We ran DFT-PBEsol on a neutral Nb-on-Ta antisite in orthorhombic Mo3Nb2Ta (space group Pmma) (24-atom cell, from the pure elements) and found that its defect formation energy is 0.03 eV.
When a neutral vacant Hf site (site 1 of 5) in trigonal ZrHf5C3N3 (space group P3m1) (36-atom cell, from the pure elements) is calculated with DFT-HSE06 (remark: doubtful: it includes the strain energy of another functional's geometry), the defect formation energy is 5.89 eV.
When a neutral Al-on-Ru antisite (next to 6 Al, 6 Ru and 2 Ta) in triclinic Al4Ru5Ta (space group P-1) (30-atom cell, from the pure elements) is calculated with mBEEF (remark: doubtful: it includes the strain energy of another functional's geometry), the defect formation energy is 0.62 eV.
We ran DFT-r2SCAN on a neutral vacant Y site in AuCu3-type Pd3Y (32-atom cell, Pd-rich) (remark: doubtful) and found that its defect formation energy is 1.96 eV.
We ran MACE-MPA-0 (machine-learned potential) on a neutral vacant Hf site (6-fold site) in orthorhombic Co4Hf3Si4 (space group Immm) (33-atom cell, from the pure elements) and found that its defect formation energy is 3.77 eV.
When a neutral vacant Pt site in monoclinic PdPtBa4Br2 (space group P2/m) (32-atom cell, from the pure elements) is calculated with DFT-HSE06 (remark: doubtful: it includes the strain energy of another functional's geometry), the defect formation energy is 1.98 eV.
When a neutral vacant Ti site (next to 4 Co, 4 Ru and 6 Ti) in tetragonal CoRuMoTi3 (space group P4mm) (24-atom cell, from the pure elements) is calculated with r²SCAN+rVV10, the defect formation energy is 3.53 eV.
When a neutral vacant S site (site 4 of 7) in monoclinic Zn6Mg2S7Se (space group Cm) (32-atom cell, from the pure elements) is calculated with DFT-HSE06 (remark: doubtful: it includes the strain energy of another functional's geometry), the defect formation energy is 4.05 eV.
We ran DFT-r2SCAN on neutral H at an interstitial site in hexagonal GaAgSc (space group P-6m2) (36-atom cell, from the pure elements) and found that its defect formation energy is 0.13 eV.
We ran DFT-r2SCAN on a neutral vacant In site in tetragonal InPO4 (space group I4_1/amd) (36-atom cell, from the pure elements) and found that its defect formation energy is 10.09 eV.
When a neutral vacant Mg site (site 4 of 5) in hexagonal Mg15Si (space group P-6m2) (48-atom cell, Si-rich) is calculated with DFT-PBEsol, the defect formation energy is 0.66 eV.
We ran DFT-PBEsol on a neutral vacant N site (site 2 of 4) in tetragonal Ti5ZrN6 (space group P4/mmm) (48-atom cell, from the pure elements) and found that its defect formation energy is 2.99 eV.